Simulation summary

When MgTi<sub>2</sub>Se<sub>4</sub> (C2/m) is calculated with HSE06, the theoretical direct gap E<sub>g</sub>^dir is 0.96 eV.

When V<sub>2</sub>WSi<sub>2</sub> (P4/mbm) is calculated with r2SCAN, the stiffness coefficient c<sub>11</sub> is 409 GPa, the stiffness coefficient c<sub>12</sub> is 187 GPa, the stiffness coefficient c<sub>13</sub> is 138 GPa, the stiffness coefficient c<sub>33</sub> is 305 GPa, the stiffness coefficient c<sub>44</sub> is 141 GPa and the stiffness coefficient c<sub>66</sub> is 135 GPa.

We ran r2SCAN on Mg<sub>3</sub>Pd<sub>4</sub>Al (I4/mmm) and found that its B<sub>0</sub> is 117 GPa.

When ScInTe<sub>3</sub> (Cmc2<sub>1</sub>) is calculated with HSE06, the theoretical band gap is 1.16 eV.